Simulation summary

Within vdW-DF-cx, a neutral Ta vacancy in TaCu3Zn2 (space group P4/mmm) (24-atom cell) is found to have a DOS within ~0.4 eV of EF of 0.459 states/eV per atom.

Within PET-OMAD-S (machine-learned potential), Zr2V2C3N (space group C2/m) is found to have a V/N of 10.4 Å3/atom.

Within r2SCAN meta-GGA, GaZr₃HfSi (space group C2, no. 5) is found to have a bulk modulus B of 124 GPa.

Within DFT-LDA, α-quartz SiO₂(0001) (d_slab = 7.3 Å) is found to have an ionization energy of 8.44 eV. Experimentally, SiO2 (amorphous) has an ionisation energy of 9.4 eV.

Zn₃Cu₂(010) (space group Fdd2, no. 43) (d_slab = 9.2 Å) was studied in BEEF-vdW (remark: doubtful: it includes the strain energy of another functional's geometry), where its E_surf equals 1.04 J/m².

Within MS0, Ta replacing Zr in cubic Al₃Zr (1 out of 8) (remark: doubtful: it includes the strain energy of another functional's geometry) is found to have an energy of substitution of 1.44 eV.

Within HSE06 hybrid DFT, CuAuCs₂TeSe (space group P1, no. 1) is found to have a calculated band gap of 2.43 eV.

Within GGA-PBEsol, MnCaCsCl₆ (space group C2, no. 5) (remark: doubtful) is found to have a direction-averaged hole mass mh (harmonic mean) of 8.770 m0.

Within v2-sregTM, Pt replacing Au (14-fold site) in Au₆CaSi₂ (space group P4/mmm, no. 123) (1 out of 24) is found to have a DOS within ~0.4 eV of EF of 0.280 states/eV per atom.

Within DFT-LDA, AlRbS₂ (space group Ama2, no. 40) is found to have a calculated widest band gap in the vicinity of the Fermi level of 2.854 eV and a calculated E_LUMO − E_HOMO of 2.854 eV.

Within r2SCAN meta-GGA, Co replacing Zn (site 2 of 3) in SnIn₃Zn₄Ba₂ (space group C222, no. 21) (1 out of 12) (remark: doubtful) is found to have a net spin magnetization integrated over the cell of 1.909 μB.

Within HSE06 hybrid DFT, Zr2Mo3Si4 (space group P21/c) is found to have a calculated band gap of 0.00 eV.

Within r2SCAN meta-GGA, Ge replacing Si in IrSrSi (space group P2₁3, no. 198) (1 out of 8) is found to have a unit-cell parameter a of 6.495 Å, a mean distance between the dopant and its 3 nearest neighbours of 2.415 Å and a change in average atomic volume of 0.686 %.

The (110) surface of MgInBi (space group F-43m) (5.0 Å film) was studied in HSE06 hybrid DFT, where its calculated direct band gap equals 0.540 eV.

Within r2SCAN meta-GGA, Cu₂LiKBr₄(001) (space group I222, no. 23) (d_slab = 8.3 Å) is found to have a calculated band gap of 2.71 eV.

Hf2Co3Al (space group P63/mmc) was studied in AM05 (remark: doubtful: it includes the strain energy of another functional's geometry), where its formation energy equals -0.52 eV per atom.

A neutral Ni antisite on the Al site (site 1 of 5) in Al₅Ag₄Ni (space group Pm, no. 6) (40-atom simulation cell) was studied in WC, where its DOS within ~0.4 eV of EF equals 0.307 states/eV per atom.

The (001) surface of SrTeO4 (space group C2/c) (8.2 Å film) was studied in N12, where its CBM depth below vacuum equals 4.15 eV.

Pd₃Ca₂ (space group P4/mbm, no. 127) was studied in OFR2 (remark: doubtful: it includes the strain energy of another functional's geometry), where its formation energy equals -0.57 eV per atom.

Within optPBE-vdW, In₃Ir (space group Cmcm, no. 63) is found to have a DOS within ~0.2 eV of EF of 0.397 states/eV per atom.

Within r2SCAN meta-GGA, a neutral Ir vacancy in Co₄IrTa (space group F4̄3m, no. 216) (24-atom simulation cell) is found to have a DOS within ~0.4 eV of EF of 0.943 states/eV per atom, a spin polarisation in the vicinity of the Fermi level of -53.94 %, a net spin magnetization integrated over the cell of 26.2 μB and a maximum spin magnetic moment on a single atom of 1.815 μB.

Within r2SCAN+SOC, InBP₂(112̄0) (space group P3m1, no. 156) (d_slab = 9.0 Å) is found to have an ionization energy of 4.97 eV.

Within HSE06 hybrid DFT, AlRh₅Ti₄(110) (space group P4/mmm, no. 123) (d_slab = 6.2 Å) is found to have a work function Φ of 4.37 eV.

La2Cu2O5 (space group Pbam) was studied in rev-vdW-DF2, where its DOS within ~0.4 eV of EF equals 0.247 states/eV per atom.

Ga replacing Si in HgCu₂SiS₃Te (space group Cm, no. 8) (1 out of 4) was studied in GGA-PBEsol, where its energy of substitution equals -0.05 eV.

Within GAM, a neutral P vacancy in ThRu4P12 (space group Im-3) (34-atom cell) is found to have a calculated E_LUMO − E_HOMO of 0.000 eV.

A sheet of Mo2SSe2Te was studied in TASK (remark: doubtful), where its CBM depth below vacuum equals 3.83 eV.

A neutral Ca vacancy (8-fold site) in CaGe₂ (space group P3̄m1, no. 164) (36-atom simulation cell) was studied in r2SCAN meta-GGA, where its DOS within ~0.4 eV of EF equals 0.145 states/eV per atom.

Within GGA-PBEsol, a neutral Ta vacancy (13-fold site) in CrTa₃ (space group P4/mmm, no. 123) (Cr-rich limit, 32-atom supercell) is found to have a ΔEf of 3.69 eV.

Within r2SCAN meta-GGA, the (100) surface of Ba2CdBi2 (space group Cmc21) (7.5 Å film) is found to have a CBM depth below vacuum of 3.14 eV.

The (010) surface of Sc4S5Se (space group C2/m) (7.4 Å film) was studied in N12-SX, where its CBM depth below vacuum equals 4.12 eV.

Within HSE06 hybrid DFT, Al₅Co₂Ta (space group P2/m, no. 10) is found to have a DOS within ~0.4 eV of EF of 0.341 states/eV per atom.